Calculated properties

According to r2SCAN+rVV10, Sb substituting for Sn (site 2 of 2) in K3AuSn4 (Pmmn) (1 in 16) has a substitution energy E_sub of 0.02 eV.
According to HSE06, the (010) facet of BFeIr (Fdd2, no. 43) (thickness t = 9.7 Å) has a density of electronic states g(E) within roughly 0.2 eV on either side of the Fermi level of 0.231 states/eV per atom, a spin polarization near the Fermi level of -24.88 % and a highest spin moment of any atom of 3.313 Bohr magnetons.
At the r2SCAN level, neutral H in an interstitial position in C3Hf5N3Zr (P3m1, no. 156) (relative to the pure elements, supercell of 36 atoms) shows a formation enthalpy of 1.27 eV.
According to HSE06, AuBa2P (R3m, no. 160) has a unit-cell edge length a of 4.645 Å, a unit cell dimension c of 24.14 Å, a calculated density of 5.550 g cm⁻³, an average nearest-neighbour interatomic distance of 3.262 Å and a closest atom–atom distance of 3.164 Å.
At the r2SCAN level, Ga2Rb2SSe3 (P1, no. 1) (remark: doubtful) shows a me* of 0.28 m_0.
According to r2SCAN, the (10-10) surface of Zr2Ni4InGa (P-3m1) (10.8 Å film) has a calculated E_gap of 0.00 eV.
According to PBEsol, the (110) facet of InNbTi2 (Fm-3m, no. 225) (thickness t = 6.9 Å) has a specific surface energy of 2.00 J/m2.
According to r2SCAN+D3(BJ), CuAgAu2In2Al2Te8 (C2) has a me* of 0.06 m_0.
According to GFN1-xTB (tight binding), Ti6O7 (C2/m) has a density of electronic states g(E) within roughly 0.4 eV on either side of the Fermi level of 1.270 states/eV per atom.
According to PBEsol, the (010) facet of NiSe4V2 (C2/m, no. 12) (thickness t = 8.3 Å) has a specific surface energy of 0.77 J/m2.
At the PBEsol level, the (11-20) facet of BaCuSr2 (R-3m, no. 166) (thickness t = 6.5 Å) shows a specific surface energy of 0.49 J/m2.
According to sX-LDA, a neutral Ag antisite on the Pd site in AgMg4Pd2Rh (R-3m, no. 166) (32-atom supercell) has a density of electronic states g(E) within roughly 0.4 eV on either side of the Fermi level of 0.342 states/eV per atom.
At the HISS level, the (10-11) facet of Bi2O6Sr (P6_3/mcm, no. 193) (thickness t = 6.6 Å) shows a calculated minimum direct band gap of 3.319 eV.
At the r2SCAN level, the (10-10) surface of TiCoAl (P63/mmc) (3.6 Å film) shows a workfunction of 2.99 eV.
At the r2SCAN level, Ta2Ti (P6_3/mmc, no. 194) (remark: doubtful: the cell and its end members may not have kept one structure) shows a mixing enthalpy (reference states: Ti and Ta, both in space group P6/mmm) of 6.396 meV/atom.
According to HSE06, Au3CuIn2Sn3 (P3m1, no. 156) has a density of electronic states g(E) within roughly 0.2 eV on either side of the Fermi level of 0.281 states/eV per atom.
According to LDA, plumbic oxide (PbO2) (C2/m, no. 12) has a density of electronic states g(E) within roughly 0.2 eV on either side of the Fermi level of 0.125 states/eV per atom.
According to HSE06, the (010) facet of LiC2HO2 (P-1, no. 2) (thickness t = 14.1 Å) has a film thickness t from the outermost nuclear positions of 12.52 Å and a closest atom–atom distance of 1.083 Å.
At the MACE-MPA-0 (machine-learned potential) level, the (010) facet of B4NbTi2 (Immm, no. 71) (thickness t = 8.1 Å) shows a specific surface energy of 3.21 J/m2.
At the r2SCAN level, MgOZr3 (Pm-3m, no. 221) shows a unit-cell edge length a of 4.505 Å.
At the HSE06 level, AuLiP2 (C2/m, no. 12) shows a calculated widest DOS gap near the Fermi level EF of 0.750 eV and a calculated E_LUMO − E_HOMO of 0.750 eV.
At the r2SCAN level, Cl substituting for Te (3-fold site) in a sheet of As2Te3 (8.33% Cl) shows a distance between the outermost atomic planes of 7.159 Å, a mean dopant–neighbour distance over the 3 closest atoms of 2.820 Å and a per-atom area change ΔA/A0 of 0.699 %.
At the r2SCAN level, the (100) facet of CHfTi2 (Cmmm, no. 65) (thickness t = 9.2 Å) shows an average nearest-neighbour interatomic distance of 2.123 Å, a film thickness t from the outermost nuclear positions of 7.183 Å and a closest atom–atom distance of 2.076 Å.
At the r2SCAN+SOC level, Al incorporated on the Ge sublattice in GeHf (Fm-3m, no. 225) (1 out of 16) (remark: doubtful: it includes the strain energy of another functional's geometry) shows a substitution energy E_sub of 1.72 eV.
According to MS0, the (001) facet of BLaNRh (P4/nmm, no. 129) (thickness t = 7.5 Å) has a calculated E_gap of 0.00 eV.
At the PBEsol level, ordered SrS0.25Te0.75 (Cmmm, no. 65) shows a calculated E_gap of 1.50 eV.
At the HSE06 level, the (110) surface of ScHfRuCo (F-43m) (4.4 Å film) (remark: doubtful) shows a workfunction of 3.93 eV.
According to HSE03+SOC, the (010) facet of ordered Cs0.4Li0.6I (C2/m, no. 12) (thickness t = 9.3 Å) has an IP of 6.04 eV.
At the r2SCAN+rVV10 level, 2H-tungsten(IV) sulfide (P6_3/mmc, no. 194) shows a calculated E_gap of 1.10 eV. Experiment gives it a band gap of 1.4 eV (bulk, indirect).
According to LAK, a neutral vacancy on the Sr sublattice in Na2O2Sr (P-3m1, no. 164) (relative to the pure elements, supercell of 45 atoms) (remark: doubtful: it includes the strain energy of another functional's geometry) has a formation enthalpy of 7.87 eV.
At the PBEsol level, FeMn2S4 (Cm) shows a density of electronic states g(E) within roughly 0.4 eV on either side of the Fermi level of 0.709 states/eV per atom and a highest spin moment of any atom of 3.282 Bohr magnetons.
According to PET-OMAD-S (machine-learned potential), HfSc8Ge3N3 (Cm) (far pair) has a defect–defect interaction energy (negative if attractive) of 0.071 eV.